Calculated properties

1. Ba2CaH6P4O16 [P21/c]: HSE06 calculated band gap 7.42 eV
2. Ti4MgSe8 [R-3m]: HSE06 calculated band gap 0.06 eV